Calculated properties

HSE06 run on BeCd4SSe4 (R3m) (remark: without LO-TO splitting) finished: highest phonon wavenumber at q = 0 (without LO–TO splitting) = 536 1/cm
PBEsol run on YCo2NiB (P4/mmm, no. 123) (remark: without LO-TO splitting) finished: highest phonon wavenumber at q = 0 (without LO–TO splitting) = 629 1/cm
PBEsol run on Ni2B (P63/mmc, no. 194) (remark: without LO-TO splitting) finished: highest phonon wavenumber at q = 0 (without LO–TO splitting) = 682 1/cm
PBEsol run on Cd4HgO5 (I4/m, no. 87) (remark: without LO-TO splitting) finished: highest phonon wavenumber at q = 0 (without LO–TO splitting) = 369 1/cm
r2SCAN run on SrCdBiF (P4/nmm, no. 129), -1% uniaxial strain along [110] (remark: without LO-TO splitting) finished: highest phonon wavenumber at q = 0 (without LO–TO splitting) = 226 1/cm
LDA run on orthorhombic GeS (Pnma) (remark: doubtful: it relaxed to a cell whose proportions differ from the given one's by over 8%; without LO-TO splitting) finished: highest phonon wavenumber at q = 0 (without LO–TO splitting) = 314 1/cm
PBEsol run on marcasite-type RuAs2 (Pnnm, no. 58) (remark: without LO-TO splitting) finished: highest phonon wavenumber at q = 0 (without LO–TO splitting) = 306 1/cm
PET-OMat-S (machine-learned potential) run on Cd3ZnSe4 (Amm2), +1.2% shear strain between [010] and [100] (remark: without LO-TO splitting) finished: highest phonon wavenumber at q = 0 (without LO–TO splitting) = 183 1/cm
EAM (force field) run on NiPtCu8 (P4/m), +0.8% biaxial strain in the (001) plane (remark: without LO-TO splitting) finished: highest phonon wavenumber at q = 0 (without LO–TO splitting) = 285 1/cm
r2SCAN run on CaMg2P2O8 (P-3) (remark: without LO-TO splitting) finished: highest phonon wavenumber at q = 0 (without LO–TO splitting) = 1197 1/cm
PBEsol run on vacancy-ordered double perovskite Cs2TeBr6 (Fm-3m) (remark: without LO-TO splitting) finished: highest phonon wavenumber at q = 0 (without LO–TO splitting) = 193 1/cm
PBEsol run on SnGe6Si (P3m1), at 0.5 GPa (remark: without LO-TO splitting) finished: highest phonon wavenumber at q = 0 (without LO–TO splitting) = 362 1/cm